Calculated properties

With DFT-r2SCAN, we obtain for Hg3RbK2Bi2 (space group P3m1) a formation energy of -0.27 eV per atom.

Calculations on Ba3O9Ru2Sc (space group P-3m1) with DFT-PBEsol yield a formation energy of -2.39 eV per atom.

With DFT-r2SCAN, we obtain for GaHf6NSc (space group F-43m) a formation energy of -0.46 eV per atom.

Calculations on Ba2SiO2S2 (space group P21/m) with SOGGA (remark: doubtful: it includes the strain energy of another functional's geometry) yield a formation energy of -2.35 eV per atom.

Calculations on Fe3Ni5Pt2 (space group P4/mmm) with DFT (LDA) yield a formation energy of -0.02 eV per atom.

With AM05, we obtain for C2In2TiZr3 (space group P3m1) (remark: doubtful: it includes the strain energy of another functional's geometry) a formation energy of -0.73 eV per atom.

With DFT-r2SCAN, we obtain for MoCo4Al5 (space group P4/mmm) a formation energy of -0.47 eV per atom.

With r2SCAN+rVV10, we obtain for Sn4Mg4Te3Se5 (space group Cmm2) a formation energy of -0.73 eV per atom.

With MACE-MPA-0 (machine-learned potential), we obtain for CoIrMn6 (space group P4/mmm) a formation energy of -0.12 eV per atom.

With SOGGA, we obtain for As4HgIn4Te (space group R3m) a formation energy of -0.13 eV per atom.

Calculations on Cu2GaInS4 (space group I-42m) with SCAN (remark: doubtful: it includes the strain energy of another functional's geometry) yield a formation energy of -0.67 eV per atom.

Calculations on magnesium hexafluorostannate (MgSnF6) (space group R-3) with DFT-PBEsol yield a formation energy of -2.92 eV per atom.

With DFT-r2SCAN, we obtain for AgFO2Se (space group P2_1/m) a formation energy of -0.91 eV per atom.

Calculations on CHfN3V3 (space group P4/mmm) with rVV10 (remark: doubtful) yield a formation energy of -0.94 eV per atom.

With DFT-PBEsol, we obtain for Al3O2SSc9 (space group P-3m1) a formation energy of -1.31 eV per atom.

With DFT-r2SCAN, we obtain for Ga2SrYZn2 (space group P-3m1) a formation energy of -0.57 eV per atom.

With SG4, we obtain for Mg5PbSe4Te2 (space group P3m1) a formation energy of -0.85 eV per atom.

Calculations on MoN7Ti5Zr (space group R3m) with DFT (LDA) (remark: doubtful: it includes the strain energy of another functional's geometry) yield a formation energy of -2.16 eV per atom.

Calculations on Ba5Ga5Sn (space group P-6m2) with PET-OMAD-S (machine-learned potential) yield a formation energy of -0.52 eV per atom.

Calculations on Al5AsSb4 (space group I-4) with DFT-PBEsol yield a formation energy of -0.17 eV per atom.

With DFT-r2SCAN, we obtain for BaCu3O5Sr (space group C2/m) (80% unlike-species pairs, C2/m ordering) a formation energy of -1.66 eV per atom.

With DFT-r2SCAN, we obtain for BaClSe (space group Immm) a formation energy of -2.27 eV per atom.

With DFT-r2SCAN, we obtain for Ag2Mg2Sr (space group I4/mmm) a formation energy of -0.22 eV per atom.

Calculations on C20H28I2O4 (space group P21/c) with PBEsol+D3(BJ) (remark: doubtful: it includes the strain energy of another functional's geometry) yield a formation energy of -0.24 eV per atom.